Computed values

crystal, symmetry, system, method, remark, result
transition state for gas-phase abstraction from SiF₄ by atomic hydrogen to give SiF₃ and HF, -, on the doublet potential energy surface, ωB97X-D3(BJ), -, imaginary frequency ν‡ (absolute value) 814 cm⁻¹; length of the additional Si-H bond between the two reactants 1.71 angstrom; order of the additional silicon-hydrogen bond between the two reacting species from Mayer analysis 0.53; overall charge on the first reactant's atoms by Hirshfeld (stockholder) partitioning -0.10 e; total spin population on the atoms of the first reactant 0.79
bixbyite diindium trioxide, -, "C incorporated on the O sublattice paired with N incorporated on the O sublattice (CO–NO), charge +3, C1 symmetry, local vibrational mode: the highest of 7, shared by the defect's C and N", r2SCAN meta-GGA, "its lab check passed, but had no case like this", ν_harm(¹⁵N) − ν_harm(¹⁴N) for isotopic substitution of the defect N -15.7 cm⁻¹; harmonic isotope shift ν(¹³C) − ν(¹²C) for substitution of the defect C atom -39.3 cm⁻¹
amorphous indium-gallium oxide (1:1 In:Ga), -, "O atom (bonded to 2 In and 1 Ga; to 3 In and 1 Ga without the defect; 2.21 Å from the defect) at interstitial H (charge +1; as a hydroxyl; nearest metals In at 2.6 Å, In at 2.7 Å, In at 2.7 Å, In at 3.0 Å and Ga at 3.0 Å)", HSE06 on r2SCAN geometries, such values missed their lab check; a learned potential made the glass; includes a lasting rearrangement of the glass, oxygen-17 quadrupolar coupling C_Q 4.35 MHz
N_O defect in a-Ga-Zn-O (Ga/Zn = 1/5), -, "oxygen position formerly bound to gallium (1.81 Å) and zinc (1.86, 1.92 Å), electron chemical potential at the CBM, atomic references ½N₂ and ½O₂", HSE06 (relaxed in HSE06), "a learned potential made the glass; not checked against measurements, and a related check on crystals missed; one site in one model", energy of formation for charge state 0 4.54 eV; energy of formation for charge state -1 3.90 eV
NiSi₂ (nickel disilicide), No. 225, "unsupported (110) film with a thickness of 0.76 nm, made, d = 4 ML, current parallel to [001], T = 300 K", RPBE on rescaled r2SCAN geometries, not checked against measurements, ballistic electrical conductance per unit transverse length 5.46 G₀/nm; area-specific ballistic conductance G_bal/A 0.547 ×10¹⁵ S/m²; ballistic conductance per area normalized to the bulk value 0.961; conductivity relative to bulk at the same constant relaxation time 0.727
Si substituting for Ru at the RuAl(110)/Ta-terminated WC-type TaN(0001) coincidence interface, -, "area per solute 1.51 nm², supercell with 6:10 surface cells, rotation angle 24.7°, in-plane strains in TaN of 1.6% and -0.5%", RPBE, "the same calculation in r2SCAN missed its lab check; an idealized interface, with no sites tried inside the TaN; a lower, rearranged form isn't counted; the conductor would break within itself first", "ΔW_sep per solute atom (Rice-Wang), solute on the RuAl fracture surface, negative for embrittlement -1.18 eV"
gaseous In(C5Me5)Me, -, name: methyl(pentamethylcyclopentadienyl)indium, binary-encounter-Bethe (BEB) theory on Hartree-Fock orbitals with an ωB97M-V threshold, not checked against measurements, total electron ionization (EI) cross-section maximum 31.7 Å²; electron energy E_max at peak ionization cross section 72 eV
"atomic O adsorbed on hydroxylated monoclinic ZrO2(-111), with 4.5 bridging OH per nm²", -, coverage 0.75 per nm², r2SCAN+rVV10, a bond of the surface opens, "adsorbate charge state from Bader charge analysis (net charge, electron gain negative) -0.74 e; vacuum energy level shift on adsorption 0.02 eV; modulus of the adsorbate's Hirshfeld-projected spin magnetic moment 0.00 μB"
"SiCl adsorbed on the Si-precovered (13.0 nm⁻²), Ni/Si-terminated (111) surface of NiSi", -, periodic surface cell of 1.16 square nanometres, rev-vdW-DF2, -, "sum of net atomic Bader charges over the adsorbate -0.05 e; work function change upon adsorption, ΔΦ 0.19 eV; highest-frequency harmonic mode of the adsorbate 526 cm⁻¹"
non-crystalline InGaZnO₄, -, "Zn atom (neighbours O at 1.91, 1.97 and 2.03 Å; H at 1.67 Å; nearest metal Ga at 3.08 Å; 1.58 Å from the defect) at an O vacancy holding one H (charge -1; as H on metal; the missing O was bonded to 2 In, 1 Ga and 1 Zn; nearest metals Zn at 1.6 Å, Ga at 2.2 Å, In at 2.4 Å, Ga at 3.1 Å and In at 3.3 Å)", r2SCAN meta-GGA, "such values missed their lab check; a learned potential made the glass; metals trap two of the electrons, and in HSE06 such forms are almost never as stable as charge +1", ⁶⁷Zn C_Q 13.1 MHz; EFG asymmetry parameter η 0.58
NbS (niobium(II) sulfide), No. 187, relaxed using the r2SCAN functional, r2SCAN meta-GGA, -, average Fermi velocity 6.22 ×10⁵ m/s
single Zn atom on free-standing ML 1H-NbS₂ with one empty S column, -, -, r2SCAN+rVV10 on rev-vdW-DF2 geometries, "this method missed its lab check; noisy, as this method makes the sheet falsely magnetic", "maximum binding energy over all sites, relative to the free atom (positive = bound) 1.86 eV; transition-state energy relative to the isolated atom, for passage through the sheet -0.09 eV; energy at the most stable site relative to an adatom on the pristine sheet -0.63 eV; transition-state energy for passing through the sheet, relative to an adatom on the pristine sheet 1.14 eV"